Q: What does DFT (PBE) give for Ba2O6SnTi in P4/mmm (+2.4% strain along [001], no Poisson relaxation) (remark: doubtful)?
A: The hole effective mass (harmonic mean over directions) is 1.363 m₀.

Q: What does DFT (r2SCAN) give for scheelite-type AgO4Tc (+3% strain along [001], no Poisson relaxation)?
A: The hole effective mass (harmonic mean over directions) is 2.337 m₀, the elastic strain energy is 2.281 meV/atom and the tension-positive uniaxial stress is 1.698 GPa.

Q: What does SCAN give for O4SiTi in Cmmm?
A: The hole effective mass (harmonic mean over directions) is 1.740 m₀, the modulus of rigidity (Hill average) is 150.6 GPa, the VRH-averaged elastic modulus E is 380.6 GPa, the ν (Hill average) is 0.264 and the vL (polycrystal) is 10.49 km/s.

Task: estimate the TPSS result for rhombohedral perovskite AlLaO3 (remark: doubtful).
Answer: hole effective mass (harmonic mean over directions) 1.609 m₀

Q: What does DFT (PBE) give for cubic I3PbRb in Pm-3m?
A: The hole effective mass (harmonic mean over directions) is 0.154 m₀, the modulus of rigidity (Hill average) is 6.16 GPa, the VRH-averaged elastic modulus E is 16.24 GPa, the C11 is 35.52 GPa and the C12 is 4.50 GPa.

Q: What does DFT (r2SCAN) give for O8Si3Sn in C2/m?
A: The hole effective mass (harmonic mean over directions) is 1.334 m₀.

Task: estimate the DFT (r2SCAN) result for HgIn2S4 in P-42m.
Answer: hole effective mass (harmonic mean over directions) 0.494 m₀

Q: What does DFT (LDA) give for Hg2Te3Zn in C2 (-1% (001) biaxial strain)?
A: The hole effective mass (harmonic mean over directions) is 0.498 m₀.

Task: estimate the DFT (PBE) result for La4N3F3 in P2/m (-4.5% biaxial strain in the (001) plane).
Answer: hole effective mass (harmonic mean over directions) 1.195 m₀, elastic strain energy 24.49 meV/atom and mean in-plane normal stress in the tension-positive convention -4.989 GPa

Task: estimate the DFT (r2SCAN) result for Mg2O3Zn in P-3m1 (+1.2% (0001) biaxial strain).
Answer: hole effective mass (harmonic mean over directions) 1.121 m₀, elastic strain energy 3.001 meV/atom and mean in-plane normal stress in the tension-positive convention 4.526 GPa

Task: estimate the GFN1-xTB (tight binding) result for GeSi15 in P3m1 (remark: doubtful: the gap is so narrow that the bands may be inverted).
Answer: hole effective mass (harmonic mean over directions) 0.379 m₀

Task: estimate the GFN1-xTB (tight binding) result for 27R-SiC in R3m (+1% uniaxial strain along [1-100]).
Answer: hole effective mass (harmonic mean over directions) 0.866 m₀
Measurements on unstrained SiC (alpha, wurtzite, P63mc) find a hole mass of 1 m_e (300 K).

Task: estimate the DFT (LDA) result for BN in Fmm2.
Answer: hole effective mass (harmonic mean over directions) 0.896 m₀

Q: What does optB88-vdW give for Na4MoWO8 in F-43m (-1.2% uniaxial strain along [110]) (remark: doubtful)?
A: The hole effective mass (harmonic mean over directions) is 4.093 m₀.

Q: What does TASK give for InAlSb2 in P3m1?
A: The hole effective mass (harmonic mean over directions) is 0.192 m₀.

Task: estimate the DFT (PBE) result for InN7Sc6 in R-3m (uniaxial strain ∥ [11-20]: +1.5%) (remark: doubtful: the gap is so narrow that the bands may be inverted).
Answer: hole effective mass (harmonic mean over directions) 0.398 m₀

Q: What does DFT (PBEsol) give for Li2O in Pn-3m?
A: The hole effective mass (harmonic mean over directions) is 2.082 m₀.

Q: What does DFT (PBEsol) give for Ga3PAs2 in P3m1?
A: The hole effective mass (harmonic mean over directions) is 0.139 m₀.

Q: What does DFT (PBEsol) give for CdMgO6Sn2 in R3 (-2% (0001) biaxial strain)?
A: The hole effective mass (harmonic mean over directions) is 1.944 m₀, the elastic strain energy is 10.79 meV/atom and the mean in-plane normal stress in the tension-positive convention is -6.985 GPa.

Q: What does DFT (PBEsol) give for BaO6PbZr2 in P4/mmm (remark: doubtful)?
A: The hole effective mass (harmonic mean over directions) is 1.511 m₀.

Q: What does PBEsol+U give for TaVO5 in Pmn21 (on the lattice of TaNbO5)?
A: The hole effective mass (harmonic mean over directions) is 2.346 m₀.

Task: estimate the DFT (PBE) result for Al2BaHfO6 in Imm2.
Answer: hole effective mass (harmonic mean over directions) 1.185 m₀

Task: estimate the DFT (LDA) result for HfIn4O14Si2Zr in Cm.
Answer: hole effective mass (harmonic mean over directions) 2.557 m₀

Task: estimate the DFT (PBE) result for SnGeSi6O16 in C2 (+2% biaxial strain in the (010) plane) (remark: doubtful).
Answer: hole effective mass (harmonic mean over directions) 3.284 m₀

Q: What does DFT (PBE) give for AgAu6RbS4 in Cm?
A: The hole effective mass (harmonic mean over directions) is 1.839 m₀.

Q: What does rev-vdW-DF2 give for H6Li2O10SSe in P1 (remark: doubtful)?
A: The hole effective mass (harmonic mean over directions) is 4.174 m₀.

Task: estimate the DFT (LDA) result for orthorhombic MgN2Si in Pna2_1 ([010], [001] shear strain component = +2.25%).
Answer: hole effective mass (harmonic mean over directions) 1.374 m₀, elastic strain energy 2.066 meV/atom and stress in shear 2.818 GPa

Task: estimate the DFT (PBE) result for AsGa4P3 in P-43m.
Answer: hole effective mass (harmonic mean over directions) 0.163 m₀

Task: estimate the DFT (PBE) result for LaLiO6Sn2 in I-42m (remark: doubtful).
Answer: hole effective mass (harmonic mean over directions) 1.934 m₀

Task: estimate the DFT (PBE) result for AlGaSb2 in Cm (uniaxial strain ∥ [001]: -1.6%).
Answer: hole effective mass (harmonic mean over directions) 0.145 m₀

Task: estimate the LAK result for LuO4Ta in P-4m2.
Answer: hole effective mass (harmonic mean over directions) 1.481 m₀

Task: estimate the DFT (PBEsol) result for ClLaO in P4/nmm (remark: doubtful).
Answer: hole effective mass (harmonic mean over directions) 1.000 m₀